Computed values

Formula; Space group; System; Method; Remark; Formation energy [eV]
GeSi2N4; Pm, #6; neutral missing N atom (site 2 of 8), pure-element reservoirs, 28-atom supercell; MACE-MPA-0 (machine-learned potential); -; 3.5
GaAl6As5Sb2; Cm, #8; neutral As-on-Sb antisite defect (next to 4 Al), pure-element reservoirs, 42-atom supercell; LDA; -; -0.8
wurtzite GaAs; P63mc; neutral As vacancy, 36-atom cell, Ga-rich; r2SCAN+D3(BJ); doubtful: it includes the strain energy of another functional's geometry; 2.9
BaB6 (barium hexaboride); R-3m, #166; neutral C in an interstitial position, Ba-rich chemical potentials, 28 atoms per supercell, biaxial ε_∥ = +3% in (111); SevenNet-l3i5 (machine-learned potential); -; 2.8
Cd4SSe2Te; Pm, #6; neutral Te-on-Se antisite defect (site 1 of 2), pure-element reservoirs, 32-atom supercell; LDA; doubtful: it includes the strain energy of another functional's geometry; 0.2
AgPS3; C2/m; neutral P vacancy, 30-atom cell, from the pure elements; PBEsol; -; 1.8
W4Se7Te; P3m1; neutral Se vacancy (site 6 of 7), 36-atom cell, from the pure elements; SevenNet-l3i5 (machine-learned potential); doubtful: it includes the strain energy of another functional's geometry; 2.5
Au2S3I; R-3m, #166; neutral missing Au atom (6-fold site), pure-element reservoirs, 24-atom supercell; PBEsol; -; -0.3
Na4Mg4Sb3P; Cm, #8; neutral missing Na atom (site 4 of 4), pure-element reservoirs, 48-atom supercell; revPBE; doubtful: it includes the strain energy of another functional's geometry; 1.5
PbBr2 (lead(II) bromide); P3m1, #156; neutral interstitial Pb, supercell size: 36 atoms, chemical potential limit: Br-rich; rVV10; -; 5.0
TaWSe4; P-6m2, #187; neutral missing W atom, pure-element reservoirs, 24-atom supercell; PBE; doubtful: it includes the strain energy of another functional's geometry; 4.4
SiC (silicon carbide); Cm, #8; neutral missing Si atom (site 5 of 5), supercell size: 30 atoms, chemical potential limit: Si-rich; SCAN; doubtful: it includes the strain energy of another functional's geometry; 1.3
CuGaGe2O6; R3, #146; neutral missing O atom (4-fold site), pure-element reservoirs, 40-atom supercell; MACE-MPA-0 (machine-learned potential); -; 3.2
TaWAl10; P312; neutral Al vacancy (site 1 of 5), 36-atom cell, from the pure elements; r2SCAN; -; 2.3
Ge3Si; P3m1; neutral Si-on-Ge antisite (site 3 of 9), 36-atom cell, Ge-rich; r2SCAN; -; -0.1
Zn2SSe; Cm, #8; neutral missing S atom (site 1 of 3), pure-element reservoirs, 36-atom supercell; PBEsol; -; 3.6